Calculated properties

PBEsol ΔSCF on r²SCAN+rVV10 geometries predicts that a C atom (in a molecule with no bond to the surface; bonded to 2 O and C) of intact adsorbed CF3COOH on amorphous SiO2 with 4.1 OH per nm² (coverage 0.69 per nm²) (remark: not checked against measurements; one small patch, and a learned potential made the glass; the surface is metastable, as it has a lower form) has a C 1s BE shift (reference: C attached to C and 2 O in CF$_{3}$COOH vapor) of -0.75 eV.
PBEsol ΔSCF on r²SCAN+rVV10 geometries gives a C atom (bonded to 3 H and C) of intact adsorbed acetic acid on pristine Rh(111) (adsorbed at a surface density of 1.01 × 10¹⁴ per cm²) (remark: not checked against measurements; the hole is probably overscreened in this small cell; a charge-transfer final state, so the main line may lie higher) a chemical shift of the carbon 1s binding energy relative to C with 3 H and one C as neighbours in AcOH vapour after adding the work function of the surface without adsorbate of -0.56 eV.
r²SCAN ΔSCF on r²SCAN+rVV10 geometries predicts that a C atom (in C2H5; bonded to 3 H and C) of reacted GaEt3 (split into C4H10ClGa (with Cl from the slab, with no bond to the surface) and C2H5 (on Si)) on dimerized Si(100) (2×1) with a monolayer of Cl, one on each dimer atom (adsorbed at a surface density of 0.85 × 10¹⁴ per cm²) (remark: not checked against measurements; other products may be lower) has a carbon 1s core-electron binding energy shift (ΔCEBE) relative to the C site bonded to 3 H and one C in gaseous Ga(C2H5)3 of -0.70 eV, an initial-state part of the C 1s shift (relative to C bonded to 3 H and C in gaseous GaEt3) of 0.96 eV and a final-state (screening) part of the C 1s shift (relative to C bonded to 3 H and C in gaseous GaEt3) of -1.66 eV.
PBEsol ΔSCF on r²SCAN+rVV10 geometries predicts that a C atom (bonded to 3 H and C; one of 4 alike) of intact adsorbed SiH3(NiPr2) on hydroxylated monoclinic HfO$_{2}$ ($\bar{1}$11) facet with 2.3 terminal OH and 2.3 μ-OH groups per nm² (adsorbed at a surface density of 0.76 × 10¹⁴ per cm²) (remark: not checked against measurements) has a C 1s BE shift (reference: C attached to C and 3 H in SiH$_{3}$(NiPr$_{2}$) vapor) of -0.71 eV.
PBEsol ΔSCF on r²SCAN+rVV10 geometries gives a C atom (bonded to H, N and C; one of 2 alike) of intact adsorbed pyridine on pristine surface of amorphous InGaZnO$_{4}$ (adsorbed at a surface density of 0.86 × 10¹⁴ per cm²) (remark: not checked against measurements; one small patch, and a learned potential made the glass) a core-level C 1s binding-energy shift (relative to C bonded to H, N and C in gaseous pyridine) of 0.43 eV.
PBEsol ΔSCF on r²SCAN+rVV10 geometries predicts that a C atom (bonded to 3 H and Al, and to Ir of the surface) of intact adsorbed AlMe2Cl on pristine Ir(111) (adsorbed at a surface density of 0.98 × 10¹⁴ per cm²) (remark: not checked against measurements; partly dissociated, with a bond stretched by over 18%) has a C 1s CLS (reference: C bonded to 3 H and Al in AlMe2Cl gas, WF of the adsorbate-free surface added) of -0.70 eV.
PBEsol ΔSCF on r²SCAN+rVV10 geometries predicts that a C atom (in C2H6Al; bonded to 3 H and Al; one of 2 alike) of the adsorbed product of the step N-H* + AlMe3 → N-AlMe2* + CH4 on AlN(10$\bar{1}$0) surface with every topmost Al capped by one NH$_{2}$ and every topmost N by one H (adsorbed at a surface density of 1.08 × 10¹⁴ per cm²) (remark: not checked against measurements; the product may have lower forms) has a C 1s core-level shift (CLS) referenced to C coordinated by 3 H and Al in the free AlMe3 molecule of -1.76 eV.
r²SCAN ΔSCF on r²SCAN+rVV10 geometries predicts that a C atom (in C2H5; bonded to 2 H and C, and to 3 Co of the surface) of reacted AlEt3 (split into C4H10Al (on Co) and C2H5 (on Co)) on pristine Co(0001) (adsorbed at a surface density of 1.19 × 10¹⁴ per cm²) (remark: not checked against measurements; other products may be lower) has a core-level C 1s binding-energy shift (relative to C bonded to 2 H, C and Al in gaseous AlEt3, after adding the adsorbate-free surface's work function) of -0.26 eV, an initial-state part of the C 1s shift (relative to C bonded to 2 H, C and Al in gaseous AlEt3, after adding the adsorbate-free surface's work function) of 2.84 eV and a final-state (screening) part of the C 1s shift (relative to C bonded to 2 H, C and Al in gaseous AlEt3, after adding the adsorbate-free surface's work function) of -3.10 eV.
r²SCAN ΔSCF on r²SCAN+rVV10 geometries predicts that a C atom (in C2H5O; bonded to 2 H, O and C) of reacted Si(OEt)4 (split into C6H15O3Si (on W) and C2H5O (on W)) on pristine W(110) (adsorbed at a surface density of 0.88 × 10¹⁴ per cm²) (remark: not checked against measurements; other products may be lower) has a core-level C 1s binding-energy shift (relative to C bonded to 2 H, O and C in gaseous Si(OEt)4, after adding the adsorbate-free surface's work function) of -0.75 eV, an initial-state part of the C 1s shift (relative to C bonded to 2 H, O and C in gaseous Si(OEt)4, after adding the adsorbate-free surface's work function) of 1.46 eV and a final-state (screening) part of the C 1s shift (relative to C bonded to 2 H, O and C in gaseous Si(OEt)4, after adding the adsorbate-free surface's work function) of -2.21 eV.
r²SCAN ΔSCF on r²SCAN+rVV10 geometries gives a C atom (bonded to 2 H, O and C) of intact adsorbed EtOH on bare, unpassivated ($\bar{1}$11) surface of the monoclinic polymorph of ZrO$_{2}$ (adsorbed at a surface density of 0.75 × 10¹⁴ per cm²) (remark: not checked against measurements) a core-level C 1s binding-energy shift (relative to C bonded to 2 H, O and C in gaseous EtOH) of -0.52 eV, an initial-state part of the C 1s shift (relative to C bonded to 2 H, O and C in gaseous EtOH) of 0.89 eV and a final-state (screening) part of the C 1s shift (relative to C bonded to 2 H, O and C in gaseous EtOH) of -1.41 eV.
PBEsol ΔSCF on r²SCAN+rVV10 geometries gives a C atom (in C5MoO5; bonded to O and Mo; one of 5 alike) of reacted Mo(CO)6 (split into C5MoO5 (on Co and Si) and CO (on Co)) on (111)-oriented CoSi$_{2}$ with a bare surface ending in the atomic planes Si, Co, Si (adsorbed at a surface density of 0.91 × 10¹⁴ per cm²) (remark: not checked against measurements; other products may be lower) a C 1s core-level shift (work function of the adsorbate-free surface added) with respect to C bound to O and Mo in gaseous molybdenum hexacarbonyl of -2.12 eV.
RPBE ΔSCF on r²SCAN+rVV10 geometries predicts that a C atom (in C5H5; bonded to H and 2 C, and to Mo of the surface) of the adsorbed product of the step RuCp2 → Ru(C5H5)* + C5H5* on pristine Mo(110) (adsorbed at a surface density of 0.89 × 10¹⁴ per cm²) (remark: not checked against measurements; the product may have lower forms) has a ΔBE(C 1s) vs. C bonded to H, 2 C and Ru in RuCp2(g) after adding Φ of the adsorbate-free surface of -1.51 eV.
RPBE ΔSCF on r²SCAN+rVV10 geometries predicts that a C atom (bonded to 2 H, C and Zn, and to Ru of the surface; one of 2 alike) of intact adsorbed ZnEt2 on clean (110)-oriented RuAl surface (adsorbed at a surface density of 1.00 × 10¹⁴ per cm²) (remark: not checked against measurements; at best metastable, as a reacted form is lower) has a core-level C 1s binding-energy shift (relative to C bonded to 2 H, C and Zn in gaseous ZnEt2, after adding the adsorbate-free surface's work function) of -1.14 eV.
PBEsol ΔSCF on r²SCAN+rVV10 geometries predicts that a C atom (in C3H8AlO2; bonded to H, O and 2 C) of the adsorbed product of the step O-AlMe(OiPr)* + H2O → O-Al(OH)(OiPr)* + CH4 (earlier: AlMe2(OiPr) monomer binds at O-H and loses Me as CH4) on α-Al$_{2}$O$_{3}$ (0001) (hydroxylated, bridging OH: 15.3 nm⁻²) (adsorbed at a surface density of 0.73 × 10¹⁴ per cm²) (remark: not checked against measurements; the product may have lower forms) has a ΔBE(C 1s) vs. C bonded to H, O and 2 C in AlMe2(OiPr)(g) of -1.39 eV.
RPBE ΔSCF on r²SCAN+rVV10 geometries gives a C atom (bonded to O and 2 C) of intact adsorbed acetylacetone (enol) on bare C54-TiSi2(001) (coverage 0.64 per nm²) (remark: not checked against measurements; the thin slab distorts; the surface is metastable, as it has a lower form) a core-level C 1s binding-energy shift (relative to C bonded to O and 2 C in gaseous Hacac, 1.25, 1.43 and 1.50 Å from its heavy neighbours, after adding the adsorbate-free surface's work function) of -2.92 eV.
r²SCAN ΔSCF on r²SCAN+rVV10 geometries gives a C atom (bonded to 3 H and Al; one of 2 alike) of intact adsorbed AlMe2Cl on clean (100)-oriented MgO surface (adsorbed at a surface density of 0.71 × 10¹⁴ per cm²) (remark: not checked against measurements) a C 1s core-level shift with respect to C bound to 3 H and Al in gaseous dimethylaluminum chloride of -2.03 eV, an initial-state part of the C 1s shift (relative to C bonded to 3 H and Al in gaseous AlMe2Cl) of -1.02 eV and a final-state (screening) part of the C 1s shift (relative to C bonded to 3 H and Al in gaseous AlMe2Cl) of -1.01 eV.
PBEsol ΔSCF on r²SCAN geometries predicts that interstitial Ta (Ta$_{i}$) in 4H-SiC in P6$_{3}$mc (4H polytype, charge -1, atom: C with 4 Si at 1.86 to 2.03 Å and 1 Ta at 2.37 Å, 2.4 Å from the defect) (remark: such values missed their lab check) has a C 1s BE shift referenced to the same crystallographic site in the pristine host of -0.04 eV and a C 1s BE shift referenced to the mean over C sites in the pristine host of -0.01 eV.
PBEsol ΔSCF on r²SCAN+rVV10 geometries gives a C atom (bonded to 2 C and N) of intact adsorbed aniline on clean (100)-oriented TiN surface (adsorbed at a surface density of 0.86 × 10¹⁴ per cm²) (remark: not checked against measurements) a core-level C 1s binding-energy shift (relative to C bonded to N and 2 C in gaseous aniline, after adding the adsorbate-free surface's work function) of -2.33 eV.
r²SCAN ΔSCF on r²SCAN+rVV10 geometries predicts that a C atom (bonded to 3 F and C; one of 2 alike) of intact adsorbed hexafluoroacetylacetone (enol) on 0.25 ML O(hcp)/Ru(0001)-(2×2) (adsorbed at a surface density of 0.99 × 10¹⁴ per cm²) (remark: not checked against measurements) has a core-level C 1s binding-energy shift (relative to C bonded to 3 F and C in gaseous Hhfac, 1.32, 1.34, 1.35 and 1.54 Å from its heavy neighbours, after adding the adsorbate-free surface's work function) of -2.31 eV, an initial-state part of the C 1s shift (relative to C bonded to 3 F and C in gaseous Hhfac, 1.32, 1.34, 1.35 and 1.54 Å from its heavy neighbours, after adding the adsorbate-free surface's work function) of 0.03 eV and a final-state (screening) part of the C 1s shift (relative to C bonded to 3 F and C in gaseous Hhfac, 1.32, 1.34, 1.35 and 1.54 Å from its heavy neighbours, after adding the adsorbate-free surface's work function) of -2.34 eV.
r²SCAN ΔSCF on HSE06 geometries predicts that a C atom (bonded to 1 C at 1.64 Å and 3 Si at 1.91 to 1.93 Å; 1.3 Å into the 4H-SiC from the interface at the Si face (0001) of 4H-SiC) in a stack of SiO2 on the polar faces of 4H-SiC (model 4) (remark: atoms' shifts narrowly missed their lab check; one small model of the interface) has a C 1s binding energy shift relative to the average inside the 4H-SiC of 0.72 eV.
r²SCAN ΔSCF predicts that interstitial B (B$_{i}$) in diamond (C) (charge +1, atom: C with 4 C at 1.40 to 1.58 Å, 2.2 Å from the defect) (remark: such values missed their lab check) has a C 1s BE shift vs. pristine crystal of 1.32 eV, a C 1s BE shift due to initial-state effects, relative to the perfect lattice of 1.34 eV and a final-state term of the C 1s CLS (referenced to the defect-free bulk) of -0.02 eV.
r²SCAN ΔSCF on r²SCAN+rVV10 geometries predicts that a C atom (in C3H8N; bonded to 3 H and N) of the adsorbed product of the step Hf(NEtMe)4 → Hf(NEtMe)3* + NEtMe* on pristine β-Si$_{3}$N$_{4}$(0001) (adsorbed at a surface density of 0.67 × 10¹⁴ per cm²) (remark: not checked against measurements; the surface is metastable, as it has a lower form; the product may have lower forms) has a C 1s core-level shift relative to C bonded to 3 H and one N in gas-phase Hf(NEtMe)4 of -0.31 eV, a C 1s BE shift due to initial-state effects, relative to C coordinated by 3 H and N in gas-phase TEMAH of 0.63 eV and a C 1s core-level shift (final-state part only) vs. C bonded to 3 H and N in gas-phase tetrakis(ethylmethylamino)hafnium of -0.94 eV.
RPBE ΔSCF on r²SCAN+rVV10 geometries gives a C atom (in C10H10Ru; bonded to 2 C and Ru, and to Si of the surface) of reacted RuCp2 (rearranged) on NiSi(010) (clean surface, Pnma indexing, b = shortest axis) (adsorbed at a surface density of 0.89 × 10¹⁴ per cm²) (remark: not checked against measurements; the thin slab distorts; the surface is metastable, as it has a lower form; other products may be lower) a ΔBE(C 1s) vs. C bonded to H, 2 C and Ru in RuCp2(g) after adding Φ of the adsorbate-free surface of -0.98 eV.
PBEsol ΔSCF on r²SCAN+rVV10 geometries predicts that a C atom (in C3H9Si; bonded to 3 H and Si; one of 3 alike) of the adsorbed product of the step Si-H* + SiMe3(NMe2) → Si-SiMe3* + HNMe2 on H/Si$_{0.5}$Ge$_{0.5}$(100)-(2×1) with two H per dimer, one on each atom (adsorbed at a surface density of 0.82 × 10¹⁴ per cm²) (remark: not checked against measurements; one random arrangement of the alloy; the product may have lower forms) has a C 1s CLS (reference: C bonded to 3 H and 1 Si in gaseous TMSDMA) of -1.01 eV.